crystal, symmetry, method, remark, result
VMgO2, #227, r2SCAN+U, -, maximum magnetic moment on an individual atom 2.19 μ_B; saturation magnetic polarisation J_s 0.00 T; energy advantage of parallel spin alignment over the best alternative arrangement -241 meV per magnetic atom
Co3Ce2P2N2, #63, r2SCAN+rVV10, the magnetic order is undecided, maximum magnetic moment on an individual atom 1.80 μ_B; saturation magnetic polarisation J_s 0.32 T; magnitude of the spin polarisation of the Fermi-level density of states 32 %; energy advantage of parallel spin alignment over the best alternative arrangement 0.0 meV per magnetic atom
Li2SrCr2Se5, P63/mmc, r2SCAN, the magnetic order is undecided, maximum magnetic moment on an individual atom 3.16 μ_B; saturation magnetic polarisation J_s 0.33 T; magnitude of the spin polarisation of the Fermi-level density of states 48 %; energy advantage of parallel spin alignment over the best alternative arrangement 0.0 meV per magnetic atom
TcFe2MnO6, #146, r2SCAN+U, -, maximum magnetic moment on an individual atom 4.03 μ_B; saturation magnetic polarisation J_s 0.22 T; energy advantage of parallel spin alignment over the best alternative arrangement -233 meV per magnetic atom
Sn2FeCd2MgO8, #12, r2SCAN+U, the magnetic order is undecided, maximum magnetic moment on an individual atom 3.48 μ_B; saturation magnetic polarisation J_s 0.00 T; energy advantage of parallel spin alignment over the best alternative arrangement -4 meV per magnetic atom
Sn3Mn5Zr2, #25, r2SCAN, the magnetic order is undecided, maximum magnetic moment on an individual atom 4.01 μ_B; saturation magnetic polarisation J_s 0.21 T; magnitude of the spin polarisation of the Fermi-level density of states 8 %; energy advantage of parallel spin alignment over the best alternative arrangement -60 meV per magnetic atom
SrCuAsF7, P-1, r2SCAN+rVV10, the magnetic order is undecided, maximum magnetic moment on an individual atom 0.79 μ_B; saturation magnetic polarisation J_s 0.08 T; energy advantage of parallel spin alignment over the best alternative arrangement 0.0 meV per magnetic atom
NiMg2CuO4, #74, HSE06, -, maximum magnetic moment on an individual atom 1.71 μ_B; saturation magnetic polarisation J_s 0.47 T; energy advantage of parallel spin alignment over the best alternative arrangement 2 meV per magnetic atom